the superlattice extrinsic stacking fault on (1 1 1) with displacement vector 1/3[-1 -1 2] on each of two planes in L12 Al3Sc was studied in DFT-r2SCAN (remark: not checked against measurements), where its stacking fault energy equals 0.139 J/m².

Within DFT-r2SCAN, the intrinsic stacking fault on (1 1 1) with displacement vector 1/6[1 1 -2] in fcc Au (remark: not checked against measurements) is found to have a stacking fault energy of 0.032 J/m².

Within DFT-r2SCAN, the extrinsic stacking fault on (1 1 1) with displacement vector 1/6[1 1 -2] on each of two planes in fcc Al (remark: not checked against measurements) is found to have a stacking fault energy of 0.138 J/m².

the intrinsic stacking fault on (1 1 1) with displacement vector 1/6[1 1 -2] in fcc Cu was studied in RPBE (remark: not checked against measurements), where its stacking fault energy equals 0.039 J/m².

the complex stacking fault on (1 1 1) with displacement vector 1/6[1 1 -2] in L12 Al3Li was studied in DFT-r2SCAN (remark: not checked against measurements), where its stacking fault energy equals 0.256 J/m².

Within DFT-r2SCAN, the superlattice extrinsic stacking fault on (1 1 1) with displacement vector 1/3[-1 -1 2] on each of two planes in L12 Al3Lu (remark: not checked against measurements) is found to have a stacking fault energy of 0.073 J/m².